Computed values

| Compound | Functional | Film–substrate separation [Å] |
|---|---|---|
| Ca(111) on LaScO3(010) (orthorhombic perovskite structure) | r²SCAN+rVV10 | 0.95 |
| platinum (001)/bixbyite-type scandium oxide (110) interface | r²SCAN+rVV10 | 2.08 |
| Ru(0001) on Si2N2O(110) (sinoite structure) | r²SCAN+rVV10 | 1.95 |
| indium (101)/spinel-type zinc aluminate (001) interface | r²SCAN+rVV10 | 2.85 |
| copper (001)/fluorite-type thorium dioxide (111) interface | r²SCAN+rVV10 | 2.10 |
| lithium (110)/rock salt-type scandium nitride (001) interface | r²SCAN+rVV10 | 2.34 |
| iridium (111)/alumina (0001) (corundum type) interface | r²SCAN+rVV10 | 2.35 |
| nickel (111)/tugarinovite-type tungsten dioxide (100) interface | r²SCAN+rVV10 | 1.73 |
| Ni(001) on Sb2O3(100) (valentinite structure) | r²SCAN+rVV10 | 1.98 |
| lead (111)/carbon (0001) (graphite type) interface | r²SCAN+rVV10 | 3.58 |
| CuAu (101)/Ca-terminated orthorhombic perovskite-type calcium stannate (010) interface | r²SCAN+rVV10 | 2.34 |
| silver (111)/rutile-type magnesium fluoride (101) interface | r²SCAN+rVV10 | 2.48 |
| bismuth (0001)/rock salt-type barium oxide (001) interface | r²SCAN+rVV10 | 2.79 |
| Ni(001) on HfO2(001) (baddeleyite structure) | r²SCAN+rVV10 | 1.50 |
| cobalt (0001)/hafnium oxide (111) (baddeleyite type) interface | r²SCAN+rVV10 | 1.72 |
| rhenium (0001)/zircon-type hafnium silicate (101) interface | r²SCAN+rVV10 | 2.35 |
| copper (111)/zinc blende-type boron phosphide (110) interface | r²SCAN+rVV10 | 1.91 |
| scandium (0001)/tugarinovite-type molybdenum dioxide (010) interface | r²SCAN+rVV10 | 0.70 |
| CuZn (110)/zircon-type zirconium silicate (100) interface | r²SCAN+rVV10 | 1.97 |
| cobalt (0001)/olivine-type magnesium orthosilicate (100) interface | r²SCAN+rVV10 | 2.30 |
| cadmium (0001)/scheelite-type hafnium germanate (001) interface | r²SCAN+rVV10 | 2.81 |
| indium (101)/indium oxide (110) (bixbyite type) interface | r²SCAN+rVV10 | 2.19 |
| silver (111)/zirconia (110) (polar orthorhombic hafnia type) interface | r²SCAN+rVV10 | 2.33 |
| titanium aluminide (101)/silicon nitride (10−10) (α-silicon nitride type) interface | r²SCAN+rVV10 | 1.81 |